DFT results

## Nb8Sr3CsO16 (P-1)
r2SCAN results
V/N: 14.1 Å3/atom

## Pt2Co2Ca (I4/mmm)
r2SCAN results
V/N: 17.4 Å3/atom